First-principles data

Compound; Symmetry; Case; Theory; Remark; Result; observed
hexagonal Hf5TiS6 (hafnium titanium sulfide); #189; under biaxial strain of +2% in the (0001) plane; DFT (PBEsol); -; lowest optical phonon at the zone centre (negative if imaginary) 121.9 cm⁻¹; -
orthorhombic intermetallic V2Co3Ni; #65; under an applied pressure of 10 GPa; HSE06 hybrid DFT; -; volume 10.4 Å³ per atom; -
In2Al5As6Sb; R3m; -; DFT (PBEsol); -; volume 25.1 Å³ per atom; -
tetragonal intermetallic ScAu5; #123; -; HSE06 hybrid DFT; without LO-TO splitting; top optical phonon 223 cm⁻¹; -
TiV3; P4/nmm; -; HSEsol; -; calculated band gap 0.00 eV; -
tetragonal intermetallic Ti2CuSn; #123; -; LAK; -; "density of states within about 0.2 eV of the Fermi level 0.954 states/eV per atom; mean Fermi velocity 3.045 10⁵ m/s"; -
tetragonal PbSn4SeTe4; #107; under biaxial strain of +1% in the (100) plane; r2SCAN meta-GGA; -; volume 32.8 Å³ per atom; -
tetragonal TiNb2CN2; #139; -; MACE-MPA-0 (machine-learned potential); -; "elastic constant C44 45.34 GPa; Poisson's ratio (Hill average) 0.349; longitudinal speed of sound in a polycrystal 7.622 km/s; transverse speed of sound in a polycrystal 3.672 km/s; elastic Debye temperature 558.4 K"; -
orthorhombic intermetallic MoPtNi2; #25; -; SevenNet-0 (machine-learned potential); -; elastic Debye temperature 299.7 K; -
monoclinic TaGeSi; #12; -; OFR2; -; calculated band gap 0.00 eV; TaGeSi (phase not stated): band gap 0 eV (metallic, no gap)
trigonal intermetallic Ni2In3; #164; -1.6% strain applied along the [11-20] axis; MACE-MPA-0 (machine-learned potential); without LO-TO splitting; top optical phonon 190 cm⁻¹; -
orthorhombic CdZn7Se2Te6; #25; +1.6% (010) biaxial strain, out-of-plane dimension fixed; HSEsol; -; calculated band gap 1.62 eV; -
tetragonal CaWS4 (calcium tungsten sulfide); #88; -; r2SCAN meta-GGA; -; lowest optical phonon at the zone centre (negative if imaginary) 49.23 cm⁻¹; -
tetragonal Ru4NiPd3Si4 (ruthenium nickel palladium silicide); #121; -; DFT (PBEsol); -; energy of formation -0.35 eV per atom; -
Hf4PtPd; P4/mmm; -; rev-vdW-DF2; -; energy of formation -0.67 eV per atom; -
tetragonal RbKCa2As2 (rubidium potassium calcium arsenide); #99; -; DFT (PBEsol); without LO-TO splitting; top optical phonon 224 cm⁻¹; -